| Crystal | Symmetry | System | Method | Remark | Result |
|---|---|---|---|---|---|
| ordered Hf0.5Zr0.5O2 | Pc, monoclinic | tantalum–aluminum complex (Ta_Hf–Al_Hf), polar orthorhombic phase, Hf and Zr in alternate (001) planes, charge +1, spin 1/2, about C1 symmetry, nucleus: O with 1 Al at 1.96 Å, 1 Hf at 2.05 Å and 1 Zr at 2.19 Å, 2.41 Å from the atom with the most spin | HSE06 | - | l = 1 component of the spin population in the atom's PAW sphere 0.126 electrons |
| diamond cubic Si | Fd-3m | Au on Si's site next to S on Si's site, charge 0, spin 1/2, about Cs symmetry, nucleus: Si with 4 Si at 2.32 to 2.36 Å, 3.83 Å from the atom with the most spin, mean of 2 alike | DD-PBE0 on HSE06 geometries | - | local spin population from Voronoi analysis 0.018 electrons |
| transition state for diffusion of N into the stepped Mo(321) surface | - | θ_N = 5.4 nm⁻² (3 atoms/cell), least-bound adatom between its lowest on-surface minimum and its lowest subsurface minimum at depth ≤ 2.15 Å, rest of the adlayer still adsorbed | rev-vdW-DF2 | a whole plane shifted sideways, so it may depend on the slab's size; the highest saddle may be that of a move along the surface; the saddle leads to a state with another adatom moved | maximum host-atom displacement induced by all N atoms in the cell 1.46 Å; total host strain energy E_strain from all N atoms in the cell 3.56 eV |
| elementary step SiH4* → SiH3* + H* on the Pt-precovered (17.7 per nm²) Si-terminated PtSi(011) surface, axes b < a < c | - | in-plane cell area 1.58 nm² | harmonic transition-state theory on rev-vdW-DF2 | this method missed its lab check on clean surfaces' barriers; the saddle has no imaginary mode on a rigid slab | log10 of the reactive sticking coefficient at 300 °C -0.7 |
| cubic CaF2 | - | tin interstitial (Sn_i), in the most stable geometry along its diffusion pathway | r²SCAN | depends on the cell's size; a rival form or path lies close; not checked against measurements | relaxation volume at charge +2, Fermi level at the top of the valence band 30.0 Å^3; relaxation volume (charge state +2, electron reservoir at the CBM) 51.5 Å^3 |
| alpha-Al2O3 | R-3c, rhombohedral | germanium–calcium complex (Ge_Al–Ca_Al), charge -1, spin 1/2, about C3 symmetry, nucleus: Al with 6 O at 1.84 to 1.99 Å, 3.51 Å from the atom with the most spin, mean of 3 alike | DD-PBE0 on HSE06 geometries | this charge is never the stable one | ²⁷Al nuclear quadrupole coupling constant (NQCC) 2.96 MHz; local spin population from Voronoi analysis 0.003 electrons |
| hydroxylated monoclinic HfO2(-111) with terminal and bridging OH densities of 2.3 and 2.3 nm⁻² respectively | - | band of the rock of CH2 bonded to C and Si (mixed with the rock of CH3 bonded to C; rock of CH2 bonded to two C; the higher in wavenumber of 2 such; one mode per cell) at the reacting site after the step O-H* + Si(nPr)Cl3 → O-Si(nPr)Cl2* + HCl, in-plane cell area of 1.3 nm² | rev-vdW-DF2 | such values missed their lab check in r2SCAN+rVV10; the product may have lower forms | harm. freq. 798 cm-1 |
| decomposition of surface-bound SiCl3F to surface-bound SiCl3 and F on Si-terminated ZrSi2(021) (c < a < b) | - | - | RPBE//rev-vdW-DF2 | not checked against measurements | ΔEr (each adsorbed species calculated separately) -0.54 eV |
| substrate-free film of 7 cation layers cut parallel to (0001) from a wurtzite-type ZnO crystal (P63mc) | - | 2×2 surface cell, positive face with 2 OH⁻ added, negative face with 2 H⁺ added, 1 Mg replacing Zn per 36 Å² cell, located in the negative face's outermost cation layer | PBEsol on r2SCAN+rVV10 geometries | not checked against measurements; sensitive to the arrangement of H | ΔE_vac(doped) − ΔE_vac(undoped) with ΔE_vac taken as positive minus negative polar face 0.08 eV |
| amorphous InGaZnO_x (In/Ga/Zn molar ratio 3/1/1) | - | nearest metal to an H on metal at an O vacancy holding one H (charge -1; with two electrons trapped on metals) | r²SCAN | such values missed their lab check; a learned potential made the glass; most sites may ionize in a larger cell; some sites aren't minima in HSE06; some sites include a lasting rearrangement of the glass; most sites are probably less stable than at charge +1 | mean absolute ⁶⁷Zn NQCC (C_Q) across 14 sites where that atom is Zn 18.3 MHz; smallest absolute ⁶⁷Zn quadrupole coupling constant C_Q among 14 sites occupied by Zn 5.9 MHz; ⁶⁷Zn C_Q magnitude (max of 14 Zn sites) 27.4 MHz; 1σ spread in the magnitude of C_Q(⁶⁷Zn) across 14 Zn sites 6.0 MHz; mean ⁶⁷Zn abs(C_Q), 9 sites bonded to 3 O and 1 H 17.2 MHz; mean ⁶⁷Zn abs(C_Q), 4 sites bonded to 4 O and 1 H 23.2 MHz |
| the gas-phase insertion ReCl5 + SiCl2 → Re(SiCl3)Cl4 | - | - | PW6B95-D3(BJ)//ωB97X-D3(BJ) | the same calculation in ωB97M-V missed its lab check on transition metals' reaction enthalpies; strong spin-orbit coupling is left out; an atom bridges the metal and another atom in the product | enthalpy change from reactants to products at 298 K -187.4 kJ/mol |
| H-saturated Ge(111) (one H bonded to each top Ge atom) after 0.8 HCl per nm² have been adsorbed | - | surface area of 1.25 nm² per cell | r2SCAN+rVV10 | a rebuilt layer, which a real surface needn't reach | average Bader charge on added H atoms coordinated to 1 Ge -0.35 e; average H–Ge bond length of added H bonded to 1 Ge 1.551 Å |
| bare monoclinic ZrO2(001) | - | ordered monolayer of the alcohol C10H5F17O (R-OH → RO* + H*, R = 1H,1H,2H,2H-perfluorodecyl, H* on a surface anion) | BEEF-vdW on rev-vdW-DF2 geometries | this kind of calculation missed its lab check; at one density or more, the reference surface relaxed to a lower form | packing density with the lowest energy per molecule among 1.86, 2.48 and 3.73 1.86 molecules/nm² |
| 3C-SiC | F-43m | Rh on Si's site, net spin 1 μB at charge 0 and 2 μB at charge -1 | HSE06 + one-dimensional multiphonon theory | the carrier changes its orbital on the way; such values missed their lab check badly, and real capture can be far faster | direct NMP electron capture cross section, 300 K, charge state 0 2.3e-15 cm²; direct NMP electron capture cross section, 150 K, charge state 0 3.1e-15 cm²; direct NMP electron capture cross section, 450 K, charge state 0 2e-15 cm²; Cn (300 K, direct multiphonon capture, defect charge q = 0 before capture) 4.8e-08 cm³/s; activation energy of the electron capture cross-section near 300 K, charge state 0 -0.01 eV |
| cubic Y2O3 | - | fluorine–calcium complex (F_O–Ca_Y), charge 0, on the Y site with 6 O at 2.28 Å, atom: F with 3 Y at 2.33 to 2.46 Å, 1 Ca at 2.43 Å and 4 O at 2.86 to 2.99 Å, part of the defect | PBEsol ΔSCF on r2SCAN geometries | such values missed their lab check, which had only other elements | F 1s core-level shift with respect to F_O in the +1 charge state -0.44 eV |
| the reactant complex of the gas-phase insertion Ta(CH3)3Cl2 + SiF2 → Ta(SiF2CH3)(CH3)2Cl2 | - | singlet | ωB97X-D3(BJ) | - | S_rel (298 K, 1 bar, separated reactants as zero) -151.1 J/(mol K); Cl–Si bond length (additional bond between the reactants) 2.78 Å; Cl–Si Mayer BO (additional inter-reactant bond) 0.23; Hirshfeld group charge Q of the atoms originating from the first reactant 0.09 e |
| the gas-phase abstraction Rh(MeCp)(chd) + OH → Rh(cyclo[CH2CHCHCHCHCH])(MeCp) + H2O | - | chd: 1,3-cyclohexadiene | ωB97X-D3(BJ) | - | partial atomic charge (Hirshfeld) on Rh in product 1 0.30 e; length of the newly formed O–H bond in the second product 0.96 Å; MBO(O–H) for the new bond in the second product 1.00; Hirshfeld (stockholder) charge on the second product's O atom -0.33 e |
| the gas-phase protolysis Al(CH3CH(CH3)O)(CH3)2 + PH3 → Al(CH3)2(PH2) + CH3CH(CH3)OH | - | - | PW6B95-D3(BJ)//ωB97X-D3(BJ) | - | enthalpy change from reactants to products at 298 K 94.8 kJ/mol |
| C | Fd-3m | Nb on C's site, net spin 0 μB at charge +1 and 1 μB at charge 0 | HISS | this method missed its lab check | donor level (+/0) above Ev 2.77 eV; donor level (+/0) below Ec 3.25 eV |
| amorphous InGaZnO_x (In/Ga/Zn molar ratio 2/1/2) | - | O atom (neighbours Ga at 1.84 Å (which has 4 O), Zn at 2.01 Å (4 O), Zn at 2.07 Å (4 O), In at 2.21 Å (6 O)), defect-free, melt-quenched sample 6 | LAK ΔSCF on r2SCAN geometries | not checked against measurements; a learned potential made the glass | O 1s core-level binding energy shift relative to the O average in the defect-free film 0.54 eV |
| reaction Rh(cod)(Cp)* → Rh(cyclo[CCHCHCHCH])(cod)* + H* on Rh(111) precovered with 7.6 CO per nm² | - | 1.57 nm² cell, cod: 1,5-cyclooctadiene | harmonic transition-state theory on r2SCAN+rVV10//rev-vdW-DF2 | the same calculation in rev-vdW-DF2 missed its lab check on clean surfaces' barriers; the slab's lower magnetic state isn't used; may be too fast, as any rise to the separated fragments isn't counted | log10 of the forward rate constant in s⁻¹ at 200 °C 4.2; log10 of the forward rate constant in s⁻¹ at 300 °C 5.9; log10 of the forward rate constant in s⁻¹ at 400 °C 7.1 |
| amorphous oxide of In and Zn in the atomic ratio 2:1 | - | In atom (with a share of the trapped electrons; neighbours O at 2.11, 2.16, 2.23 and 2.54 Å; nearest metal In at 2.87 Å; 1.7 Å from the defect) at an O vacancy (charge 0; the missing O was bonded to 3 In; nearest metals In at 1.7 Å, In at 2.1 Å, In at 3.4 Å, In at 3.6 Å and In at 3.8 Å) | r²SCAN | such values missed their lab check, which had only other elements; a learned potential made the glass; it may ionize in a larger cell | ¹¹⁵In NMR quadrupolar coupling parameter C_Q -231 MHz; ηQ 0.39 |
| elementary step SiH2I2* → SiHI2* + H* on Mo3Si(110) (Si termination) with PF3 pre-adsorbed at 3.7 per nm² | - | in-plane cell area 1.35 nm² | optB88-vdW//rev-vdW-DF2 | the same calculation in rev-vdW-DF2 missed its lab check on clean surfaces' barriers; the layer rearranges into a higher form than its reference, and a lower one may exist; the saddle is mainly another motion than the bond's breaking | ETS − EIS, with the adsorbed reactant as initial state 0.01 eV; TS energy vs. gas-phase reactant -0.96 eV; ETS(covered) − ETS(clean), both relative to the gas phase 0.69 eV |
| hydroxylated hexagonal La2O3(0001), with 10.0 OH per nm² | - | surface O atom (bonded to 3 La, and to Hf of the adsorbate; 0.3 Å below the adsorbate-free surface's top heavy atom) beside the adsorbed product of the step O-H* + O-Hf(C5H5)(NMe2)2* → (O)2Hf(C5H5)(NMe2)* + HNMe2 (earlier: HfCp(NMe2)3 binds at O-H and loses NMe2 as HNMe2), coverage 0.83 per nm² | PBEsol ΔSCF on r2SCAN+rVV10 geometries | its lab check passed, but had no case like this; one of several forms of this termination; the surface is metastable, as it has a lower form; the substrate's O line converged slowly; the product may have lower forms; a little less sure, as it converged slowly | XPS chemical shift of O 1s from the substrate component 0.86 eV |
| ZnO | P63mc, hexagonal | wurtzite-type, equal biaxial tensile strain parallel to (10-10), out-of-plane lattice parameter optimized | r²SCAN | - | ε⊥ at biaxial strain ε∥ = 0.8% -0.9 %; ε⊥ at biaxial strain ε∥ = 2% -2.3 %; ε⊥ at biaxial strain ε∥ = 4% -4.4 %; ε⊥ at biaxial strain ε∥ = 6% -6.5 %; ε⊥ at biaxial strain ε∥ = 8% -8.4 %; ε⊥ at biaxial strain ε∥ = 10% -10.2 % |
| F-terminated α-cristobalite SiO2(101) (4.9 F nm⁻²) | - | etch step (*O)3SiF + H(g) → (*O)2SiF• + *OH (H• breaking the Si-O back bond, from the O side), simulation cell of 1.63 nm² | r2SCAN+rVV10 | this method missed its lab check on barriers; a lower path may exist; semilocal DFT tends to lower or remove radicals' barriers | activation energy Ea with respect to the adsorbed reactant state 1.65 eV; transition state energy ETS referenced to the free reactants 1.57 eV; Ea,rev 0.60 eV; overall barrier height (largest energy of any state relative to any preceding state) 1.65 eV |
| amorphous oxide of In and Zn in the atomic ratio 1:2 | - | O atom (bonded to 2 In and 2 Zn; 3.47 Å from the defect) at an O vacancy holding one H (charge +1; as H on metal; the missing O was bonded to 1 In and 3 Zn; nearest metals Zn at 1.9 Å, Zn at 1.9 Å, In at 2.4 Å, Zn at 2.8 Å and In at 3.0 Å) | r²SCAN | such values missed their lab check; a learned potential made the glass; includes a lasting rearrangement of the glass | ¹⁷O quadrupole coupling C_Q (eQV_zz/h) 2.14 MHz; ηQ 0.62 |
| V2N | P-31m | interstitial Li | r²SCAN | not checked against measurements | dissolution energy of Li, referenced to bulk Li 3.85 eV |
| amorphous oxide of Ga and Zn in the atomic ratio 1:2 | - | Zn atom (with a share of the trapped electrons; neighbours O at 1.96, 1.99 and 2.07 Å; nearest metal Ga at 2.55 Å; 1.65 Å from the defect) at an O vacancy (charge 0; the missing O was bonded to 1 Ga and 3 Zn; nearest metals Ga at 1.4 Å, Zn at 1.6 Å, Zn at 2.2 Å, Zn at 2.3 Å and Zn at 3.2 Å) | r²SCAN | not checked against measurements; a learned potential made the glass; with the core hole its sign may differ | initial-state Zn 1s core-level binding energy shift relative to the Zn average in the defect-free film 0.14 eV; Zn 1s BE shift (initial state only, same atom, defective minus pristine) 0.57 eV |
| unmodified iridium (111) | - | ordered monolayer of the carboxylic acid C13H23F3O2 (R-COOH → RCOO* + ½ H2, R = 12,12,12-trifluorododecyl), coverage 3.14 molecules nm⁻², 1 per surface cell | BEEF-vdW on rev-vdW-DF2 geometries | not checked against measurements | work function of the surface without the monolayer 5.72 eV |
| ZrO2 (polar orthorhombic, No. 29) doped with Y and Mo on 6.25% and 3.12% of the cation sites respectively | - | fully relaxed at zero stress, one Zr29Y2MoO64 special quasirandom structure, uniform switching path that exchanges the polar and spacer layers | HSE06 on r2SCAN+rVV10 geometries | not checked against measurements | barrier height for polarization switching 27.2 meV per formula unit |
| Cu diffusion along the (11-22)[1-100] symmetric tilt grain boundary in hcp Ru | - | - | r²SCAN | this method missed its lab check | Em of the Cu–vacancy complex on Ru sites, ∥ [1-100] 1.88 eV; Em of the Cu–vacancy complex on Ru sites, ∥ [11-2-3] 1.31 eV |